Calculated properties

Q: What does r²SCAN give for Ca₆Cr₂N₆H (R-3)?
A: The energy above hull is 0.0 meV/atom, the cohesive energy is 4.46 eV/atom and the density is 3.35 g/cm³.

Q: What does r²SCAN give for SrNiZrS₃ (Cmcm)?
A: The reflectance (450 nm) is 34 %, the reflectance (550 nm) is 35 %, the reflectance (633 nm) is 38 % and the reflectance (650 nm) is 38 %.